GeGa$_2$Te$_4$ (R-3m)
functional: r2SCAN+rVV10
formation energy per atom: -0.2 eV/atom

Cs$_2$TeCl$_4$Br$_2$ (I4/mmm)
functional: PBEsol
K$_0$: 11 GPa

PdPtSi$_2$ (P4mm)
functional: HSE03
atomic volume: 14 Å³/atom

C$_{16}$H$_{11}$ClO (P1)
functional: r2SCAN+rVV10
remark: doubtful: it includes the strain energy of another functional's geometry
formation energy per atom: -0.1 eV/atom